Simulation summary

Crystal  System  Method  Remark  log10 of the rate constant (s⁻¹) from the adsorbed state at 25 °C  log10 of the rate constant (s⁻¹) from the adsorbed state at 250 °C  log10 of the rate constant (s⁻¹) from the adsorbed state at 600 °C
Si0.5Ge0.5(100)-(2×1), with one H on each dimer atom  etch step (*Ge)2Ge(OH)2 + H2O(g) + H2O(g) → (*Ge)Ge(OH)3 + *GeH + H2O(g) (H2O breaking the Ge-Ge back bond, with a second H2O as the proton's relay; once the site has reacted with 1 H2O), 1.22 nm² cell  transition-state theory on HSE06-D3(BJ)//r2SCAN+rVV10  r2SCAN+rVV10 missed its lab check on barriers; a lower path may exist; one random arrangement of the alloy  -25.9  -9.6  -0.9